Compound, Space group, System, Theory, Remark, Epl of the lowest plasmon mode (best-conducting or average polarization) [eV]
Cs6Pt7Ge7, P-6, -, "r2SCAN, for the best-conducting or the mean polarisation", above a zero of ε1 at 6.40 eV that is too damped to count, 18.57
S4 Zr3, "Cmmm, No. 65", -, "r2SCAN, for the best-conducting or the mean polarisation", above a zero of ε1 at 2.62 eV that is too damped to count, 20.30
C20H56Br, "Cmm2, No. 35", -, "r2SCAN, for the best-conducting or the mean polarisation", -, 2.36
I2 La1 Se4 Sr2 Y2, "P-3m1, No. 164", -, "r2SCAN+rVV10, for the best-conducting or the mean polarisation", -, 1.81
Sb3 Te1 Zn4, "I-42m, No. 121", -, "r2SCAN+rVV10, for the best-conducting or the mean polarisation", -, 2.36
V2C (divanadium carbide), "P42/mnm, No. 136", -, "r2SCAN, for the best-conducting or the mean polarisation", above a zero of ε1 at 0.95 eV that is too damped to count, 10.72
Mg4 N3 O3 Ti2, "P-3m1, No. 164", -, "r2SCAN, for the best-conducting or the mean polarisation", above a zero of ε1 at 1.13 eV that is too damped to count, 17.34
Al12 Ca5 Mg12, "I-43m, No. 217", -, "r2SCAN, for the best-conducting or the mean polarisation", above a zero of ε1 at 0.43 eV that is too damped to count, 12.56
La2 O2 Te5, "Cmcm, No. 63", -, "r2SCAN, for the best-conducting or the mean polarisation", -, 4.29
Cu1 Ge2 Li4 Zn1, "P-4m2, No. 115", -, "r2SCAN+rVV10, for the best-conducting or the mean polarisation", -, 1.75
In1 O1 Sc1, "R-3m, No. 166", -, "r2SCAN, for the best-conducting or the mean polarisation", above a zero of ε1 at 1.32 eV that is too damped to count, 12.60
Cu2 Dy1 P2, "P-3m1, No. 164", -, "r2SCAN, for the best-conducting or the mean polarisation", above a zero of ε1 at 1.53 eV that is too damped to count, 17.58
Li1 Po4 Te3, "P3121, No. 152", "wavelength: 633, thickness: 10", "r2SCAN, for the best-conducting or the mean polarisation", -, 4.39
2H-TaS2, P63/mmc, -, "r2SCAN, for the best-conducting or the mean polarisation", -, 1.16
Ir1 Rh8 Ru2 V1, "I4/mmm, No. 139", -, "r2SCAN, for the best-conducting or the mean polarisation", -, 9.46
Li5 Sn2, "R-3m, No. 166", -, "r2SCAN, for the best-conducting or the mean polarisation", above a zero of ε1 at 1.59 eV that is too damped to count, 12.21